Computed values

When the Cu-Cl pair (Cu on Ru's site and Cl off-centre on a vacant Ru site) in Ru (P63/mmc) (96-site supercell) is calculated with r2SCAN (remark: this method missed its lab check on indium's pairs in Cu and Ag; may include binding to the vacancy beside Cl), the binding energy (of the most stable configuration found, positive if they attract) is 0.395 eV.

We ran HSE06+rVV10 on r2SCAN+rVV10 geometries on W single atom on free-standing 1H-phase MoS2 monolayer with one Nb dopant occupying one Mo site (remark: the same calculation in r2SCAN+rVV10 missed its lab check; the path crosses beside the opening) and found that its energy relative to the free atom (at the transition state for passing through) is -2.00 eV and its energy relative to an adatom on the pristine sheet (at the transition state for passing through) is -0.16 eV.

When a Zn atom (bonded to 4 O at 1.90 to 2.03 Å) in amorphous oxide of Ga and Zn in the atomic ratio 1:5 (undefected host, quenched structure no. 5) is calculated with LAK on r2SCAN geometries (remark: such values missed their lab check; a learned potential made the glass; the sign means little, as η is near 1), the quadrupole coupling C_Q of ⁶⁷Zn is 18.3 MHz.

When wurtzite AlN with substitutional Si (4.17% of cations) and substitutional C (4.17% of anions) (cell relaxed to zero stress, single Al46Si2C2N46 SQS, all units switched together via the layered hexagonal phase) is calculated with HSE06 on r2SCAN+rVV10 geometries (remark: not checked against measurements), the switching barrier is 244.9 meV per formula unit.

When the gas-phase dissociative electron attachment e⁻ + CoCp(CO)(py) → CoCp(py)⁻ + CO (py: pyridine) is calculated with r2SCAN-D4//ωB97X-D3(BJ) (remark: not checked against measurements; a ground state's spin is unsure), the thermochemical threshold energy at 0 K is 0.78 eV.

We ran RPBE-D3//r2SCAN+rVV10 on CH4 adsorbed on bare tetragonal SrTiO3(001), TiO2-ended (coverage 0.83 per nm², intact) (remark: the real surface's reconstruction is left out) and found that its adsorption energy (negative if bound) is -0.20 eV.

When the band of the scissor of NH2 bonded to Si (6 modes per cell) at the reacting site before the step N-H* + HfBr4 → N-HfBr3* + HBr on β-Si3N4(0001) with 6.0 NH2 and 6.0 NH per nm² (1.5 nm² cell) is calculated with rev-vdW-DF2 (remark: not checked against measurements), the infrared intensity (per cell, field normal to the surface) is 180 km/mol.

When Ca single atom on defective free-standing 1H-MoSe2 monolayer with one missing Mo atom is calculated with rev-vdW-DF2 on r2SCAN+rVV10 geometries (remark: not checked against measurements; a trap on the path costs more to leave; leaving the opening costs more), the barrier to pass through the sheet from where it lands is 0.36 eV.